Computed values

| Crystal | Symmetry | System | Theory | Remark | Result |
|---|---|---|---|---|---|
| Hf2Pd9Zr | P4/mmm, #123 | neutral hydrogen interstitial (H_i), cell size N_atoms = 24 | DFT-HSE06 | doubtful: the average over energy may be far from the value at the Fermi level itself, and can even change the other way | density of states within about 0.4 eV of the Fermi level 0.162 states/eV per atom |
| CoCrTi2 | Fm-3m, #225 | - | BEEF-vdW | - | density of states within about 0.4 eV of the Fermi level 1.064 states/eV per atom; spin polarisation near the Fermi level -28.77 %; largest spin moment on one atom 0.558 μB |
| AuBaMgZn | R3m, #160 | - | DFT-HSE06 | - | density of states within about 0.4 eV of the Fermi level 0.487 states/eV per atom |
| Ba2CuO3 | Immm, #71 | rhenium substitutional on copper (ReCu), 1/5 substitution | DFT-r2SCAN | - | density of states within about 0.4 eV of the Fermi level 0.168 states/eV per atom; spin polarisation near the Fermi level 16.81 %; net spin moment of the cell 1.005 μB |
| Ta3TiVC5 | R3m | - | TM | - | density of states within about 0.4 eV of the Fermi level 0.353 states/eV per atom |
| Ag7Au3Sn | P3m1, #156 | neutral interstitial tin (Sn_i), cell size N_atoms = 33 | DFT-HSE06 | - | density of states within about 0.4 eV of the Fermi level 0.248 states/eV per atom |
| Ga3Y4Zn | Pmm2, #25 | tin substitutional on gallium (SnGa) (site 3 of 3), 1/12 substitution | HSE12 | - | density of states within about 0.4 eV of the Fermi level 0.538 states/eV per atom |
| As3TeY4 | P63/mmc, #194 | chlorine substitutional on tellurium (ClTe), 1/6 substitution | DFT-HSE06 | - | density of states within about 0.4 eV of the Fermi level 0.247 states/eV per atom |
| Hf2WSi2 | P4/mbm | - | r2SCAN+SOC | - | density of states within about 0.4 eV of the Fermi level 0.283 states/eV per atom |
| Hf3TiZr4O4 | P3m1 | - | DFT-PBEsol | - | density of states within about 0.4 eV of the Fermi level 0.373 states/eV per atom; shear modulus (Hill average) 97.66 GPa; Young's modulus (Hill average) 248.2 GPa; elastic constant C11 317.0 GPa; elastic constant C12 95.57 GPa; elastic constant C13 122.4 GPa |
| Fe2Co5Si | Pbam | - | DFT-PBEsol | - | density of states within about 0.4 eV of the Fermi level 0.856 states/eV per atom; spin polarisation near the Fermi level -9.59 %; shear modulus (Hill average) 92.58 GPa; Young's modulus (Hill average) 244.3 GPa; largest spin moment on one atom 2.589 μB; Poisson's ratio (Hill average) 0.319 |
| Ga2Mg | Fd-3m, #227 | neutral vacancy on the magnesium sublattice (VMg), cell size N_atoms = 48 | DFT-PBEsol | doubtful | density of states within about 0.4 eV of the Fermi level 0.449 states/eV per atom |
| In | I4/mmm | V substituting for In, 1 in 32 | r2SCAN+D3(BJ)-ATM | - | density of states within about 0.4 eV of the Fermi level 0.445 states/eV per atom; spin polarisation near the Fermi level 7.25 %; net spin moment of the cell 3.142 μB; largest spin moment on one atom 3.133 μB |
| CaGa2Mg5 | Immm, #71 | germanium substitutional on gallium (GeGa), 1/6 substitution | DFT (LDA) | - | density of states within about 0.4 eV of the Fermi level 0.373 states/eV per atom |
| AsHf2Ni9 | P4/mmm, #123 | - | optB88-vdW | - | density of states within about 0.4 eV of the Fermi level 0.435 states/eV per atom |
| Mo2Ru3Si3Ge2 | P2/m | neutral Si vacancy (next to 2 Ge, 2 Mo, 6 Ru and 4 Si), 30-atom cell | DFT-r2SCAN | - | density of states within about 0.4 eV of the Fermi level 0.493 states/eV per atom |